Ba12Ni11O33 (R32) was studied in r2SCAN+U, where its compression modulus equals 100 GPa.

YAsO3 (P21/c) was studied in r2SCAN+rVV10, where its compression modulus equals 44 GPa.

hexagonal B2 C2 Li1 Na1 (P63/mmc) was studied in r2SCAN, where its compression modulus equals 151 GPa.

cubic Ba1 Hf1 K1 Nb1 O6 (F-43m) was studied in r2SCAN, where its compression modulus equals 181 GPa.